HISS predicts that a neutral missing O atom (V$_{\mathrm{O}}$) (next to 1 Rh) in Ba$_3$Rh$_2$BiO$_9$ (P$\bar{3}$m1) (30-atom host supercell) has a theoretical widest gap near the Fermi level of 0.245 eV, a theoretical gap between filled and empty levels of 0.245 eV, a net spin moment of the cell of 4 μB and a largest spin moment on one atom of 0.744 μB. r2SCAN predicts that the (0 1 0) surface of zirconium monogermanide (ZrGe) (Cmcm) (5.0 Å thin film) has a surface energy of 1.34 J/m2.